* bare anatase TiO2(101), surface Ti atom (bonded to 5 O, and to N of the adsorbate; 0.8 Å below the adsorbate-free surface's top heavy atom) beside intact adsorbed aniline, coverage 0.86 per nm²: r²SCAN on r²SCAN+rVV10 geometries (remark: less sure, as electrons probably drifted into a level that the hole pulls down) atoms-in-molecules (AIM) charge on Ti with the core vacancy present and its charge counted 2.06 e
* α-cristobalite SiO₂(101) with a single-silanol surface concentration of 4.9 × 10¹⁴ cm⁻², reaction Ge-O-H* + SiCl4 → Ge-O-SiCl3* + HCl (next cycle's ligand exchange; following O-H* + GeCl4 → O-GeCl3* + HCl and then O-GeCl3* + H2O → O-GeCl2(OH)* + HCl and then O-GeCl2(OH)* + H2O → O-GeCl(OH)2* + HCl and then O-GeCl(OH)2* + H2O → O-Ge(OH)3* + HCl; the grafted Ge is bonded to one O of the surface), 1.63 nm² cell: transition-state theory on rev-vdW-DF2//r²SCAN+rVV10 (remark: r2SCAN+rVV10 missed its lab check on barriers; a lower path may exist) log10 k for the surface reaction of the adsorbed reactant (k in s⁻¹, 300 °C) 5.3, log10 k for the surface reaction of the adsorbed reactant (k in s⁻¹, 400 °C) 6.3
* SiO₂ on a 4H-SiC(112̄0) substrate, C atom (bonded to 1 H at 1.09 Å and 3 Si at 1.86 to 1.87 Å; bonded to the added H; 0.7 Å into the 4H-SiC from the interface) at a Si vacancy with added 2 H (charge 0; 2.1 Å into the 4H-SiC from the interface) in a stack: HSE06 ΔSCF (remark: atoms' shifts narrowly missed their lab check; one small model of the interface) C 1s core-level shift (CLS) referenced to the same atom in the defect-free cell 0.10 eV
* Si substituting for Al at the coincidence θ-CuAl₂–TaN interface (Al-terminated CuAl₂(001), Ta-terminated WC-type TaN(0001)), one solute atom per 1.08 nm², matched at 3:15 surface cells, rotated by 15°, TaN strained by 0.1% and -3.7%: RPBE (remark: the same calculation in r2SCAN missed its lab check; an idealized interface, with no sites tried inside the TaN; may depend strongly on the coverage; the conductor would break within itself first; the fracture surfaces are metastable) Rice-Wang strengthening energy per solute atom (positive = strengthening, negative = embrittling), solute remaining on the TaN surface -0.63 eV
* gas-phase ion-pair formation e⁻ + LaCl3(NMe3) → LaCl2(NMe3)⁺ + Cl⁻ + e⁻: ωB97M-V//ωB97X-D3(BJ) (remark: not checked against measurements) reaction threshold energy from thermochemistry at 0 K 7.05 eV
* monoclinic zirconia (P2₁/c), defect pair of a carbon-on-oxygen substitution and a carbon-on-oxygen substitution (C_O–C_O), charge -1, spin 1/2, on the O site with 4 Zr at a mean 2.21 Å and the O site with 3 Zr at a mean 2.09 Å, about C1 symmetry, nucleus: Zr with 6 O at 2.11 to 2.21 Å and 1 C at 2.41 Å, 2.95 Å from the atom with the most spin: DD-PBE0 on HSE06 geometries (remark: this charge is never the stable one) integrated spin magnetization in the atom's Voronoi volume 0.069 electrons
* clean β-Si₃N₄(0001) slab, N atom (bonded to N and O) of intact adsorbed N2O, coverage 0.67 per nm²: HSE06 ΔSCF on r²SCAN+rVV10 geometries (remark: its lab check passed, but had no case like this; the surface is metastable, as it has a lower form; less sure, as electrons probably drifted into a level that the hole pulls down) N 1s binding energy (referenced to the vacuum level of the adsorbate-free surface, calibrated to one measured line) 406.93 eV, N 1s binding energy shift relative to the substrate peak 4.28 eV
* VN/Al₀.₈₆B₀.₁₄N/VN stack in short circuit ((0001)-oriented wurtzite film, V-terminated (111) electrodes), 8 cation planes thick, ordered alloy with zigzag chains of the rarer cation, rock-salt VN strained to fit the film, single domain: r²SCAN+rVV10 (remark: not checked against measurements) minimum in-plane principal strain applied to the electrode to match the film (positive for tension) 4.5 %, highest eigenvalue of the in-plane strain tensor of the electrode matched to the film (tension positive) 4.8 %
* gas-phase reaction SiCl(CH₃)₃ + HBr → SiBrCl(CH₃)₂ + CH₄: transition-state theory with Eckart tunneling on CCSD(T)//ωB97X-D3(BJ) (remark: the same calculation in ωB97M-V missed its lab check on rates; its basis overbinds saddles with such heavy atoms, so the barrier is probably too low) log10(k∞/cm³ molecule⁻¹ s⁻¹) at 100 °C -35.4, log10(k∞/cm³ molecule⁻¹ s⁻¹) at 200 °C -30.8, log10(k∞/cm³ molecule⁻¹ s⁻¹) at 300 °C -27.7, log10(k∞/cm³ molecule⁻¹ s⁻¹) at 400 °C -25.6
* zincblende cadmium telluride, antimony-on-cadmium substitution (Sb_Cd): r²SCAN+rVV10 with HSE06 band edges + a polaron self-interaction correction (remark: such peaks were too low in GaN) emission peak energy for radiative hole capture in charge state 0 0.67 eV
* isolated Os adatom on the bare RuAl(110) surface: rev-vdW-DF2 closest Ru separation at the diffusion saddle point (lowest-barrier hop) 2.28 Å, adatom height at the transition state of the easiest hop, relative to the clean surface's outermost atom 1.69 Å, net Bader charge at the saddle point of the lowest-energy hopping path -0.94 e, adatom spin moment magnitude (Hirshfeld) at the lowest-barrier hopping saddle point 0.00 μB
* the gas-phase ligand exchange SnHCl3 + SiH4 → SnH2Cl2 + SiH3Cl: PBE0-D3(BJ)//ωB97X-D3(BJ) (remark: not checked against measurements) heat of reaction ΔH at 298 K -8.4 kJ mol⁻¹